Calculated properties

Formula  Space group  System  Theory  Remark  Result
HfZrO4  Pc  F on O's site, on the O site with 1 Hf + 2 Zr neighbours at a mean 2.11 Å, net spin 0 μB at charge +1 and 1 μB at charge 0, in a metastable form at charge +1  DD-r²SCAN  the host also self-traps holes; such values missed their lab check  PL FWHM (0 K, hole capture, initial charge 0) 0.57 eV
MoSi2  I4/mmm  one H atom captured by the Mo monovacancy, H next to 1 Si  r2SCAN meta-GGA  -  lowest of the three local vibrational mode energies of H (host atoms fixed) 62 meV; second-lowest of the three local vibrational mode energies of H (host atoms fixed) 62 meV; highest H vibrational frequency ħω in the rigid-lattice approximation 233 meV
Si(100)-(2×1) with the dangling bond of each dimer atom saturated by H  -  band of the rock of CH3 bonded to Al (the lower in wavenumber of 2 such; 2 modes per cell) at the reacting site after the step Si-H* + AlMe3 → Si-AlMe2* + CH4, 1.2 nm² cell  r²SCAN+rVV10  the product may have lower forms  harmonic vibrational frequency of the band's lowest mode 610 1/cm; maximum harmonic wavenumber among the band's modes 640 1/cm
alpha-Al2O3  R-3c  H_{i}–Mg_{Al}, net spin 1 μB at charge +1 and 0 μB at charge 0, in a metastable form at charge +1  DD-r²SCAN  one charge is never the lowest (negative U); such values missed their lab check  vertical emission energy for radiative capture of an electron by the defect in charge state +1 6.96 eV; vertical hole photoionization energy of the defect in charge state +1 3.19 eV
gaseous InCl(NH2)2  -  name: diamidochloroindium  binary-encounter-Bethe (BEB) theory on G0W0 levels//ωB97X-D3(BJ)  not checked against measurements  total electron-impact ionization cross section Q_ion(10 eV) 0.0337 Å²; total electron-impact ionization cross section Q_ion(12 eV) 0.615 Å²; total electron-impact ionization cross section Q_ion(15 eV) 2.33 Å²; total electron-impact ionization cross section Q_ion(20 eV) 5.19 Å²; total electron-impact ionization cross section Q_ion(30 eV) 9.09 Å²; total electron-impact ionization cross section Q_ion(50 eV) 12.5 Å²
CH3OH* → CH3O* + H* on Ru(10-15) precovered with 0.6 cymene nm⁻²  -  1.69 nm² cell, cymene: p-cymene  harmonic transition-state theory on optB88-vdW//rev-vdW-DF2  the same calculation in rev-vdW-DF2 missed its lab check on clean surfaces' barriers; the search may have missed a lower arrangement of the layer  lg(k_fwd/s⁻¹) at 200 °C 9.7; lg(k_fwd/s⁻¹) at 300 °C 10.4; lg(k_fwd/s⁻¹) at 400 °C 10.8; log₁₀(k_−1/s⁻¹), reverse step, per site with θ = 1 for each reacting adsorbate, T = 300 °C 0.7
(100) ScF3 at the fivefold site  -  ligand transfer F* + HI → I* + HF, which hands I to a top Sc atom (originally bonded to 5 F), 1.62 nm² cell  HSE06-D3(BJ)//r²SCAN+rVV10  r2SCAN+rVV10 missed its lab check on barriers; a barrierless path may exist; a higher saddle may lie on the way; a more strongly bound state lies off this path; the saddle covers only a later part of the step; the saddle may be that of another motion  effective activation energy Ea,eff (largest uphill climb from any state to a later one, desorption included) 0.80 eV
gaseous SiF4(NHMe2)  -  name: (dimethylamine)tetrafluorosilicon  binary-encounter-Bethe (BEB) theory on G0W0 levels//ωB97X-D3(BJ)  this method missed its lab check  peak total electron-impact ionisation cross-section 14.6 Å²
(101) face of alpha-cristobalite SiO2 with 2.4 O-bound trimethylsilyl groups and 2.4 OH groups per square nanometre  -  Hf atom (in a molecule with no bond to the surface; bonded to 4 O) of intact adsorbed Hf(OMe)4, coverage 0.61 per nm²  r²SCAN ΔSCF on r²SCAN+rVV10 geometries  its lab check passed, but had no case like this; one of several forms of this termination; its calibration, in a metal, may not carry over; less sure for a transition metal in a compound  Hf 4f7/2 BE (vs. E_vac of the adsorbate-free surface, one-point calibration to experiment) 21.16 eV
ZrC  Fm-3m  Hf_{Zr}, rich limits set by the pure elements or spontaneous vacancies, ignoring other compounds  optB86b-vdW on r²SCAN geometries  not checked against measurements  solution energy of Hf under Zr-rich conditions, relative to bulk Hf -0.89 eV; solution energy of Hf under C-rich conditions, relative to bulk Hf -2.08 eV
gaseous Si(NH2)(OMe)2  -  name: amidodimethoxosilicon  binary-encounter-Bethe (BEB) theory on G0W0 levels//ωB97X-D3(BJ)  not checked against measurements  total electron-impact ionization cross section Q_ion(8 eV) 0.0143 Å²; total electron-impact ionization cross section Q_ion(10 eV) 0.256 Å²; total electron-impact ionization cross section Q_ion(12 eV) 0.755 Å²; total electron-impact ionization cross section Q_ion(15 eV) 2.14 Å²; total electron-impact ionization cross section Q_ion(20 eV) 5.28 Å²; total electron-impact ionization cross section Q_ion(30 eV) 10.1 Å²
hydroxylated anatase TiO2(001) slab with 4.7 terminally bound OH per nm² of surface  -  C atom (in C9H24N3Ti; bonded to 3 H and C; one of 3 alike) of the adsorbed product of the step O-H* + Ti(NEtMe)4 → O-Ti(NEtMe)3* + HNEtMe, coverage 0.78 per nm²  HSE06 ΔSCF on r²SCAN+rVV10 geometries  not checked against measurements; the real surface's full reconstruction is left out; the product may have lower forms  core-level C 1s binding-energy shift (relative to C bonded to 3 H and C in gaseous Ti(NEtMe)4) -0.19 eV